Computed values

Task: estimate the r²SCAN+rVV10 result for a suspended 6-cation-layer-thick TiO2 membrane cut parallel to the (101) plane of anatase (I41/amd) (Sm-doped on Ti sites in a 2×1 cell, 2 Sm and 1 O vacancy per 39 Å² cell, bare, dopants in the middle layers) (remark: not checked against measurements).
Answer: mean change on doping in the bond vectors of cation layer 1 (counted from the surface, mean of both faces) 0.05 Å, mean change on doping in the bond vectors of cation layer 2 (counted from the surface, mean of both faces) 0.20 Å and mean change on doping in the bond vectors of cation layer 3 (counted from the surface, mean of both faces) 0.54 Å

Task: estimate the r²SCAN result for a Ge dangling bond (backed by two Si and one Ge) with P in place of the Ge near the interface of SiO2 on relaxed Si0.5Ge0.5(001) (located in Si0.5Ge0.5, interface 1 at a distance of 0.9 Å) (remark: one site in one model; not checked against measurements).
Answer: passivation reaction energy (negative if exothermic) exchanging atoms with black P and Ge (Fermi level at mid-gap of Si0.5Ge0.5) -0.91 eV